Calculated properties

[r2SCAN+rVV10] α-cristobalite SiO2(101) with 4.9 single silanols per nm², band of the Si-O stretch of OH bonded to Si (mixed with the bend of OH bonded to Si; antisymmetric Si-O stretch of OH bonded to Si; 5 modes per cell) at the reacting site before the step Si-O-H* + HfCl4 → Si-O-HfCl3* + HCl (earlier: SiCl4 binds at O-H and loses Cl as HCl, then H2O replaces the grafted group's Cl with OH, releasing HCl (three times)), 1.6 nm² cell (remark: such values missed their lab check in r2SCAN+rVV10): harmonic wavenumber (intensity-weighted mean) = 917 cm-1, harmonic wavenumber with D in place of H = 925 cm-1